DFT results

ordered W0.5Mo0.5Br3 in P-62m, #189 by r²SCAN+U+rVV10 -> magnetic moment per atom 0.0 Bohr magnetons per atom
Ti8Co16Ga3Ge4C2 in I4/mmm, #139, double counting: fixed, kelvin: 600 by PBEsol+DMFT at 600 K with a fixed double counting, paramagnetic -> Eg (DMFT, paramagnetic) 0.0 eV, m*/m_DFT from DMFT 1.8
Mn2Au in I4/mmm, #139 by DFT-r2SCAN -> ΔHf -0.3 eV/atom
ordered Ta0.5Nb0.5Se2 in P-6m2, #187 by r²SCAN+rVV10 -> max. atomic moment 0.54 μB, μ_0M_s 0.15 T, absolute spin polarisation at the Fermi level 47 %, magnetic energy difference ΔE = E_other − EFM (lowest-energy other order) 2 meV per magnetic atom
HoCrN3 in C2/c, #15 by DFT-PBE -> D_calc 6.47 g/cm3, formation energy with respect to competing phases 55 meV atom⁻¹
CsMnS2 in P-1, #2 by DFT-r2SCAN -> D_calc 3.37 g/cm3, formation energy with respect to competing phases 48 meV atom⁻¹, E_coh per atom 3.62 eV/atom
copper(II) phosphate in P-1, #2 by DFT-r2SCAN -> D_calc 4.44 g/cm3, formation energy with respect to competing phases -13 meV atom⁻¹, E_coh per atom 4.84 eV/atom
KFe2F6 in Cmmm, #65 by DFT-r2SCAN -> magnetic energy difference ΔE = E_other − EFM (lowest-energy other order) -90 meV per magnetic atom
LiCo5 in C2/m by DFT-r2SCAN -> average volume per atom 11 Å³ per atom
NaLiLa2S4 in R-3m, #166 by r²SCAN+rVV10 -> ΔHf -2.1 eV/atom
TlMgF3 in Pm-3m by PBEsol's bands and phonons, by Fröhlich's formula -> dimensionless Fröhlich electron–phonon coupling for the carrier type with the stronger coupling 8.4
monoclinic barium bismuthate in C2/m, #12 by r²SCAN+rVV10 -> magnetic moment per atom 0.0 Bohr magnetons per atom